Computed values

Formula  Symmetry  Case  Method  Remark  Result
rutile SnO2  P42/mnm  under uniaxial strain of +0.8% in the [110] direction  PET-OMat-S (machine-learned potential)  -  lowest optical phonon at the zone centre (negative if imaginary) -61.40 cm⁻¹
In4N3Sb  P3m1  at the lattice parameters of In4N3As  HSE  -  density of states within about 0.2 eV of the Fermi level 0.136 states/eV per atom
BaSrBiBr  R-3m  -  rev-vdW-DF2  -  bulk modulus 25 GPa
Cu3K2CsAs2  R-3m  at 8 GPa  HSE  -  calculated smallest direct gap 1.458 eV
Ru2MnHf  P4/mmm  at the lattice parameters of NbMnRu2  PBEsol+DMFT  -  largest lasting moment of a d shell in the paramagnet 3.394 μB; largest instantaneous moment of a d shell 3.609 μB
SnHf2N  R-3m  at the lattice parameters of Ti2SnN  GGA-PBEsol  without LO-TO splitting  top optical phonon 646 cm-1
Y2SSe2  Immm  (100) biaxial strain, ε = +3%  HSE  -  calculated smallest direct gap 2.417 eV
CuPdSrGe2  I-4m2  at 16 GPa  PET-OMAD-S (machine-learned potential)  without LO-TO splitting  top optical phonon 280 cm-1
CaCu2SiAs  I4mm  -  HSE  -  bulk modulus 84 GPa
CdLiAs  R-3m  -  HSE  -  calculated band gap 0.6 eV
CdInAs2  P2/m  -  BEEF-vdW  -  calculated band gap 0.0 eV
VMgO2  C2/m  under uniaxial strain of +1% in the [100] direction  AM05+SOC  -  net moment 0.0 μB/atom
Ni2Ti  Fd-3m  under uniaxial strain of +1.6% in the [001] direction  LDA  -  calculated band gap 0.0 eV
RhScTe  F-43m  -  PET-OMat-S (machine-learned potential)  -  volume 21 Å³/atom
In3AlHg2Y6  I4mm  -  GGA-PBEsol  -  lowest optical phonon at the zone centre (negative if imaginary) 39.95 cm⁻¹
Sn2YCa  Amm2  -  HSE  doubtful: it includes the strain energy of another functional's geometry  energy of formation -0.7 eV/atom
Al5P3As2  R3m  -  GGA-PBEsol  -  energy of formation -0.5 eV/atom
AlCuCo  I4mm  -  GGA-PBEsol  -  bulk modulus 175 GPa
VZrSi2O7  C2  -  PBEsol+DMFT  -  calculated band gap 3.0 eV
Au2Rb5CsBr4  C2/m  (001) biaxial strain, ε = -0.5%  r²SCAN  -  energy relative to the unstrained cell 0.101 meV/atom; mean in-plane stress, positive in tension -0.076 GPa
ZnMg5Se  P4/mmm  -  HSEsol  -  calculated band gap 0.0 eV
YAg2GaSi  Cmcm  -  HSE  -  volume 19 Å³/atom
Mg3ZnSeTe3  R3m  -  r2SCAN+D3(BJ)-ATM  -  volume 30 Å³/atom
Sc3K3Se2STe3  Cm  under uniaxial strain of +1.6% in the [100] direction  r²SCAN  -  longest distance from Sc to its first shell of neighbours 2.979 Å; mean transverse strain -0.389 %
AlSc6N7  Immm  (001) biaxial strain, ε = -0.8%  GGA-PBEsol  -  lowest optical phonon at the zone centre (negative if imaginary) 135.3 cm⁻¹
Rh2Al3  P-3m1  -  r²SCAN  -  energy of formation -0.9 eV/atom
Zn5STe4  R3m  -  r²SCAN  -  lowest optical phonon at the zone centre (negative if imaginary) 31.99 cm⁻¹
NiRh3Ca2  R-3m  under uniaxial strain of +1% in the [1-100] direction  r²SCAN  -  volume 17 Å³/atom
Al4GaInN3P3  Cm  under uniaxial strain of +1.5% in the [100] direction  GGA-PBEsol  without LO-TO splitting  top optical phonon 687 cm-1
stannite SnCoCu2S4  -  -  LDA  not the ground state; doubtful: it includes the strain energy of another functional's geometry  energy of formation -0.3 eV/atom
Zr3NbAg2  P4/mmm  -  MACE-MPA-0 (machine-learned potential)  -  shear modulus (Hill average) 25.72 GPa; Young's modulus (Hill average) 71.42 GPa; elastic constant C11 125.0 GPa; elastic constant C12 99.87 GPa; elastic constant C13 94.04 GPa; elastic constant C33 135.3 GPa
InAg2Au  P4/mmm  -  GGA-PBEsol  -  energy of formation -0.1 eV/atom